Within r²SCAN, static, by perturbation theory, Ba4Ti3Si3O16 [Cm] is found to have a static Kurtz–Perry coefficient dKP of 3.84 pm/V and a static SHG coefficient d for parallel polarizations in the optimal direction of 5.35 pm/V.